First-principles data

Q: What does DFT-PBEsol give for CoNi4AlSi4 [Cmmm] (remark: doubtful: the cell and its end members may not have kept one structure)?
A: The energy relative to the composition-weighted average of CoNi<sub>4</sub>Al<sub>5</sub> and CoNi<sub>4</sub>Si<sub>5</sub> in their Cmmm forms is -19.37 meV atom⁻¹.